According to r2SCAN, with a core hole, D019 Co3Pt (P63/mmc) has a mean EB(Pt 4f7/2) with the core hole included of 71.73 eV and a ΔEB of Pt 4f7/2 (max − min over sites) of 0.00 eV.